We ran LDA on dual cation-doped m-HfO₂ (P21/c) with Y on 6.25% and Ti on 3.12% of cation sites and charge-compensating vacancies on 1.56% of O sites (unstressed, disorder represented by a single Hf₂₉Y₂TiO₆₃ quasirandom cell) (remark: not checked against measurements) and found that its shortest pseudocubic lattice parameter is 5.075 Å, its intermediate pseudocubic lattice parameter is 5.144 Å and its longest pseudocubic lattice constant is 5.222 Å. When tetragonal P42/nmc ZrO₂ containing 12.5 substitutional Si atoms per 100 cation sites (dopants successively filling adjacent cation sheets normal to the polar phase's [100] direction) (Zr₂₈Si₄O₆₄ cell at its equilibrium lattice parameters) is calculated with r2SCAN (remark: not checked against measurements; the tetragonal cell is distorted, and is tetragonal only on average), the shortest pseudocubic lattice parameter is 5.096 Å, the intermediate pseudocubic lattice parameter is 5.107 Å and the longest pseudocubic lattice constant is 5.176 Å.